Simulation summary

formula & symmetry & case & method & remark & result \\
\hline
a single Bi adatom at an A step (with a square microfacet) of Ir(111) & - & - & transition-state theory on RPBE with r2SCAN+rVV10's prefactor & the same calculation in r2SCAN+rVV10 missed its lab check on barriers; only a scale, as the barrier is under 3 kT & rate per path of descending the step by a hop (400 °C) 1.2e+11 s⁻¹ \\
hydroxyl-covered (0001) face of alpha-Al₂O₃ bearing 15.3 bridged OH groups per square nanometre & - & O atom (in a molecule with no bond to the surface; bonded to C and Hf; accepting an H bond from O) of intact adsorbed Hf(MeCp)2Me(OMe), adsorbed at a surface density of 0.73 × 10¹⁴ per cm² & r2SCAN+rVV10 & - & bond length O-C 1.41 Å; bond length O-Hf 1.98 Å; hydrogen-bond length from H to its acceptor (accepted from O) 2.13 Å; height above the adsorbate-free surface's top heavy atom 3.0 Å \\
polar o-Hf₀.₅Zr₀.₅O₂ co-doped on the cation sublattice with Y (12.5%) and Mo (6.25%) & - & zero pressure, one Hf₁₃Zr₁₃Y₄Mo₂O₆₄ SQS & LDA & - & mean static permittivity (at fixed strain) 24.6; static permittivity along the long axis a (at fixed strain) 20.7; static permittivity along b (at fixed strain) 27.2; static permittivity along the polar axis c (at fixed strain) 25.9 \\
Zr & P63/mmc & interstitial Ir & RPBE on r2SCAN geometries & not checked against measurements & solution energy (against bulk Ir) 0.18 eV \\
gas-phase dissociative electron attachment e⁻ + ScCl2(NEt2) → ScCl2 + NEt2⁻ & - & - & ωB97M-V//ωB97X-D3(BJ) & not checked against measurements; unsure, as CCSD(T) disagrees & thermochemical threshold energy at 0 K 3.15 eV \\
V_O defect in the interface region of a-La₂O₃ on a-SiO₂ & - & d = 1.6 Å from interface 1 into a-SiO₂, local coordination 2 × Si & HISS & one site in one model; the defect moves or rebonds away from this site; not converged with the cell's size; the same calculation in HSE06 missed its lab check & transition level above valence band of amorphous La2O3 (+2/0) 3.03 eV \\
the reaction Mo(cyclo[CCHCHCHCHCH])(C6H6)* → Mo(C6H6)* + cyclo[CCHCHCHCHCH]* on Si-terminated Mo5Si3(110) & - & - & RPBE//rev-vdW-DF2 & this method puts whole depositions too far uphill & reaction energy (each species adsorbed separately) -0.71 eV \\
O-substituted N dangling bond (two Si and one Ga back-bond) near the interface of Si₃N₄ grown on the polar faces of GaN & - & interface 1, GaN (0001) (Ga face)/amorphous Si₃N₄, d = 1.4 Å into the Si₃N₄ & TASK & one site in one model; one charge is only metastable; the glass itself may hold the carrier; the defect moves or rebonds away from this site; the carrier is trapped on other atoms nearby; the same calculation in HSE06 missed its lab check & transition level above valence band of GaN (+1/0) 0.37 eV \\